Pt4Ni3Pd3Cu2 in I4/mmm
functional: DFT-HSE06
remark: doubtful
formation energy referenced to the P4/mmm phases of Pt2Pd3Cu and Pt2Ni3Cu: -33.99 meV per atom